Computed values

Within r2SCAN+D4, Bi2O3 (No. 129) is found to have a magnetization M of 0.00 μB per atom.
Within DFT (r2SCAN), Zr5Al6Nd23N24 (No. 164) is found to have an atomic volume of 17.1 Å³/atom.
Within hybrid DFT (HSE06), Sr3Ge7Si5O27 (No. 1) is found to have an enthalpy of formation of -2.32 eV atom⁻¹.
The (010) surface plane of HfMgLa2O6 (No. 14) (against: GaAs) was studied in band alignment (HSE06, as a correction to r2SCAN) (remark: about 1.1 eV less on a face of like energy), where its HSE06 VBO for holes coming from GaAs equals 1.70 eV and its HSE06 limiting barrier height from GaAs at the most stable surface equals 1.70 eV.
The (10-10) surface plane of CuSb (No. 194) was studied in DFT (r2SCAN), where its surface energy γ equals 0.44 J/m2.
The (102) surface of CaCuO2 (P4/mmm) was studied in DFT (r2SCAN), where its surface energy γ equals 1.17 J/m2.
Within r2SCAN+rVV10, MoTeF10 (No. 4) is found to have a ρ of 3.94 g/cm³, an E_hull (compound itself excluded from the hull) of 17 meV atom⁻¹ and an E_coh per atom of 3.96 eV atom⁻¹.
Within hybrid DFT (HSE06), CO2 (Cmce) is found to have a computed band gap of 8.44 eV.
The (001) surface plane of Nb14Zr2Ba3K2O23F2 (No. 139) was studied in DFT (r2SCAN), where its surface energy γ equals 0.21 J/m2.
K11Zr24N36 (P-31m) was studied in DFT (r2SCAN), where its enthalpy of formation equals -1.54 eV atom⁻¹.
ZnCu2O4 (No. 141) was studied in PET-MAD corrected by r2SCAN+U, by classical dynamics (remark: an upper limit), where its log Cu tracer diffusivity (or upper bound) in the defect-free crystal at 600 K equals -7.99 log₁₀ of cm²/s and its log₁₀ of the MD-simulated 600 K Cu ionic conductivity σ (defect-free lattice, DFT-corrected machine-learning potential, may be an upper limit) equals -3.09 S/cm.
ZrSb (No. 194) (no spin) was studied in DFT (r2SCAN), where its ρ equals 6.92 g/cm³, its E_coh per atom equals 4.91 eV atom⁻¹ and its total DOS at the Fermi energy equals 0.655 per eV per atom.
Within DFT (r2SCAN), Ti2PtMgLi2O8 (No. 96) is found to have an elastic shear modulus of 61 GPa and an E-modulus of 155 GPa.
ordered Ga0.25Al0.75Sb (No. 215) was studied in DD-RSH-CAM with spin-orbit coupling, where its computed lowest direct band-to-band transition energy minus band gap in DD-RSH-CAM equals 0.19 eV.
Within DFT (r2SCAN), CrAlO3 (No. 155) is found to have an atomic volume of 9.1 Å³/atom.
Within DFT (r2SCAN), Ba3MgZn2O6 (P3112) is found to have an enthalpy of formation of -2.45 eV atom⁻¹.